We ran HSE06+D3 on AuAsS in Pca2$_1$ (+3% biaxial strain in (001), no Poisson relaxation) and found that its theoretical E$_{gap}$ is 1.00 eV.
We ran HISS on MoAu5 in P-62m and found that its theoretical E$_{gap}$ is 0.00 eV.
We ran RS-DDH on C9H5N in P-1 and found that its theoretical E$_{gap}$ is 5.21 eV.
When Y4CSeS in Imma is calculated with MS-B86bl, the theoretical E$_{gap}$ is 0.00 eV.